{"compound": "Tl3La2DyTe6", "space_group": "C2/m, monoclinic", "method": "HSE06 hybrid DFT", "remark": "4f levels left out", "theoretical band-gap energy (incl. SOC) [eV]": 1.10, "theoretical minimum direct band gap with spin-orbit coupling [eV]": 1.70}